RuMo₂N₃ (Cc), neutral vacant molybdenum site (site 2 of 2), 36-atom cell, from the pure elements by SevenNet-0 (machine-learned potential) → defect formation energy 0.55 eV
TiZr₂HfSi₈ (Cm), neutral vacant silicon site (site 7 of 8), 36-atom cell, from the pure elements by DFT-r2SCAN → defect formation energy 1.34 eV